PBEsol+DMFT gives Ti6C2O (P42/mnm, no. 136) a largest local d moment surviving at long times in the paramagnet of 0.108 μ_B and a max. instantaneous d moment of 1.590 μ_B. DFT-PBEsol predicts that Nb2CN (Imm2, no. 44) has a DOS within ~0.2 eV of EF of 0.499 states/eV per atom and an average vF of 3.467 10⁵ m/s. DFT-PBEsol predicts that Mg2BiSbN4 (Pmn21, no. 31) has a calculated bandgap energy of 0.87 eV. DFT (r2SCAN) predicts that a neutral V_Pd center in PdNi2Ge2Si (P4mm, no. 99) (vs. pure elements, 24 atoms/cell) has a formation enthalpy of 1.33 eV. WC gives a (010)-oriented surface of SrRhBi (P21/m, no. 11) (9.0 Å thick film) a calculated bandgap energy of 0.00 eV. r²SCAN+D4 gives a neutral V_O center (next to 5 Mg and 1 Zn) in MgZnO2 (P2/m, no. 10) (calculated in a cell of 32 atoms) a calculated largest energy gap near the Fermi level of 1.857 eV and a calculated HOMO-LUMO gap of 1.857 eV. In the lab, Mg0.5Zn0.5O (alloy) shows a band gap of 4.5 eV (film, metastable solid solution). SCAN+rVV10 gives the (110) surface of NiWO4 (P2/c) (10.6 Å film) (remark: not the ground state) an EA of 6.23 eV. DFT (LDA) predicts that a Bi_S center in CuAu-ordered CuInS2 (P-4m2, no. 115) (site fraction 1/16) (remark: doubtful: the moment doesn't fit the electron count, so bands are partly filled on this k-mesh) has a net μ_spin per cell of 0.777 μ_B and a maximum site-projected spin moment of 0.156 μ_B. DFT (LDA) gives a (100)-oriented surface of perovskite SrIrO3 (5.6 Å thick film) (remark: doubtful: it includes the strain energy of another functional's geometry) a surface energy per unit area of 1.47 J m⁻². DFT (r2SCAN) gives a (100)-oriented surface of SrRuRhP2 (I-4m2, no. 119) (5.9 Å thick film) a vacuum work function of 4.09 eV. DFT-PBEsol gives a (111)-oriented surface of Pd6Zn2B (Fm-3m, no. 225) (13.7 Å thick film) a surface energy per unit area of 1.51 J m⁻². DFT-PBEsol gives the (001) surface of Sc2TiMnSi2 (P-4m2) (21.1 Å film) a magnetic moment of 0.14 μB per atom. vdW-DF-C09 gives Y8Co3IrPd2 (Pm, no. 6) (remark: doubtful: it includes the strain energy of another functional's geometry) a heat of formation of -0.44 eV atom⁻¹. r²SCAN-L predicts that a neutral V_Al center (next to 3 As and 1 P) in Ga3Al3P4As2 (Cm, no. 8) (vs. pure elements, 36 atoms/cell) (remark: doubtful: it includes the strain energy of another functional's geometry) has a formation enthalpy of 4.26 eV. HSE12s predicts that a (110)-oriented surface of RhCoZnAl (F-43m, no. 216) (8.2 Å thick film) has a magnetic moment of 0.41 μB per atom. hybrid DFT (HSE06) predicts that Cs3TlGa2O6 (C2/m) has a Tl–neighbour distance averaged over the 6 closest atoms of 2.311 Å and a Ga–neighbour distance averaged over the 6 closest atoms of 2.110 Å.